First-principles data

Task: estimate the r2SCAN meta-GGA result for orthorhombic BaAuZn₂Ga in Imm2.
Answer: Drude plasma energy ħΩ_p 4.39 eV, rms Fermi velocity ⟨v_F²⟩^(1/2) 6.11 ×10⁵ m/s, λ × ρ0 18.0 ×10⁻¹⁶ Ω m², minimum plasma frequency 4.05 eV, largest principal plasma frequency 4.57 eV and product of bulk resistivity and mean free path (ρ0λ) along the optimal axis 15.6 ×10⁻¹⁶ Ω m²

Task: estimate the r2SCAN meta-GGA result for tetragonal Y₂PdCu₃Al₄ in P4̄m2.
Answer: Drude plasma energy ħΩ_p 5.52 eV, rms Fermi velocity ⟨v_F²⟩^(1/2) 6.52 ×10⁵ m/s, λ × ρ0 10.9 ×10⁻¹⁶ Ω m², minimum plasma frequency 4.57 eV, largest principal plasma frequency 5.94 eV and product of bulk resistivity and mean free path (ρ0λ) along the optimal axis 9.29 ×10⁻¹⁶ Ω m²

Q: What does r2SCAN meta-GGA give for orthorhombic Ca₈In₂Si in Immm?
A: The Drude plasma energy ħΩ_p is 1.60 eV, the rms Fermi velocity ⟨v_F²⟩^(1/2) is 3.19 ×10⁵ m/s, the λ × ρ0 is 64.8 ×10⁻¹⁶ Ω m², the minimum plasma frequency is 1.30 eV, the largest principal plasma frequency is 1.85 eV and the product of bulk resistivity and mean free path (ρ0λ) along the optimal axis is 49.1 ×10⁻¹⁶ Ω m².

Task: estimate the r2SCAN+rVV10 result for tetragonal InSn₂Bi in I4/mmm.
Answer: Drude plasma energy ħΩ_p 8.90 eV, rms Fermi velocity ⟨v_F²⟩^(1/2) 12.9 ×10⁵ m/s, λ × ρ0 8.36 ×10⁻¹⁶ Ω m², minimum plasma frequency 8.57 eV, largest principal plasma frequency 9.06 eV and product of bulk resistivity and mean free path (ρ0λ) along the optimal axis 8.23 ×10⁻¹⁶ Ω m²

Q: What does r2SCAN meta-GGA give for tetragonal YRu₂RhB in P4/mmm?
A: The Drude plasma energy ħΩ_p is 4.68 eV, the rms Fermi velocity ⟨v_F²⟩^(1/2) is 4.69 ×10⁵ m/s, the λ × ρ0 is 11.3 ×10⁻¹⁶ Ω m², the minimum plasma frequency is 3.99 eV, the largest principal plasma frequency is 4.99 eV and the product of bulk resistivity and mean free path (ρ0λ) along the optimal axis is 9.71 ×10⁻¹⁶ Ω m².

Q: What does r2SCAN meta-GGA give for LaVOTe2 in C2/m?
A: The Drude plasma energy ħΩ_p is 1.21 eV, the rms Fermi velocity ⟨v_F²⟩^(1/2) is 1.72 ×10⁵ m/s, the λ × ρ0 is 86.2 ×10⁻¹⁶ Ω m², the minimum plasma frequency is 0.36 eV, the largest principal plasma frequency is 1.47 eV and the product of bulk resistivity and mean free path (ρ0λ) along the optimal axis is 54.8 ×10⁻¹⁶ Ω m².

Task: estimate the r2SCAN meta-GGA result for MgZn6Ga12 in R-3.
Answer: Drude plasma energy ħΩ_p 5.64 eV, rms Fermi velocity ⟨v_F²⟩^(1/2) 8.31 ×10⁵ m/s, λ × ρ0 13.6 ×10⁻¹⁶ Ω m², minimum plasma frequency 5.51 eV, largest principal plasma frequency 5.70 eV and product of bulk resistivity and mean free path (ρ0λ) along the optimal axis 13.4 ×10⁻¹⁶ Ω m²

Q: What does r2SCAN meta-GGA give for monoclinic LaAg₂In₃ in C2/m?
A: The Drude plasma energy ħΩ_p is 3.56 eV, the rms Fermi velocity ⟨v_F²⟩^(1/2) is 5.39 ×10⁵ m/s, the λ × ρ0 is 21.9 ×10⁻¹⁶ Ω m², the minimum plasma frequency is 2.57 eV, the largest principal plasma frequency is 4.53 eV and the product of bulk resistivity and mean free path (ρ0λ) along the optimal axis is 14.2 ×10⁻¹⁶ Ω m².